vdW-DF3-opt1 predicts that CuAg7 [Fm-3m] (+2% biaxial strain in the (100) plane) has a mean density of states in a window of roughly ±0.2 eV centred on EF of 0.277 states/eV per atom.
HSE12s gives Bi₂CdZn₂ [P3̄m1, No. 164] a mean density of states in a window of roughly ±0.2 eV centred on EF of 0.241 states/eV per atom.
OFR2 gives O₆Sn₂TaZr [R3m, No. 160] a mean density of states in a window of roughly ±0.2 eV centred on EF of 0.489 states/eV per atom.
optB88-vdW predicts that MoPt₂ [Immm, No. 71] ((010) plane strained biaxially by +2%, remaining dimensions unchanged) has a mean density of states in a window of roughly ±0.2 eV centred on EF of 0.654 states/eV per atom and an avg. Fermi velocity vF of 4.982 10⁵ m/s.